Calculated properties

Calculations on Sr2Pt4Al3Sn (P-4m2) with r²SCAN yield an unscreened Drude plasma frequency ħω_p of 4.72 eV, a smallest eigenvalue of the unscreened plasma frequency tensor of 3.10 eV, a lowest-energy plasmon of 13.06 eV, a localized surface plasmon resonance quality factor −ε_1/ε_2 at 633 nm of 0.66, a solar absorptance of an opaque sample of 32 % and a T_lum (film thickness 10 nm) of 30 %. Calculations on Ce₂Ni₂Sn (Immm) with r²SCAN yield a mean Bader effective charge Q_B of Ce of 1.25 e, a mean Bader effective charge Q_B of Ni of -0.81 e and a mean Bader effective charge Q_B of Sn of -0.88 e. With r²SCAN, we obtain for Pd₂GaAl₄ (R3̄m) a minimum Pd–Ga interatomic distance of 2.51 Å and a minimum Pd–Al interatomic distance of 2.54 Å. Calculations on Sc₂CoPt₃Si₄ (P4̄m2) with r²SCAN yield a calculated band-gap energy of 0.00 eV.